Computed values

- gas-phase silylation Ru(CH₂CHCH₂)₂(1,5-C8H12) + SiH₄ → Ru(CH₂CHCH₂)(SiH₃)(1,5-C8H12) + CH₃CHCH₂, cod: 1,5-cyclooctadiene: r2SCAN-D4//ωB97X-D3(BJ) (remark: not checked against measurements; part of the path wasn't followed, so the barrier may be higher) enthalpy of activation at 298 K (singlet pathway, from separated reactants) 75.6 kJ mol⁻¹